With r2SCAN+rVV10, we obtain for the reaction O-AlBr2* + NH3 → O-AlBr(NH2)* + HBr (co-reactant's ligand exchange; following O-H* + AlBr3 → O-AlBr2* + HBr; the grafted Al is bonded to one O and one OH of the surface) on α-cristobalite SiO2(101) slab with 4.9 single Si–OH groups per square nanometer of surface (cell area 1.63 nm²) (remark: the saddle covers only part of the step; the saddle may be that of another motion) a zero-point correction to the activation barrier (from the adsorbed state) of -0.12 eV and a zero-point correction to the transition-state energy (relative to the separated reactants) of -0.01 eV.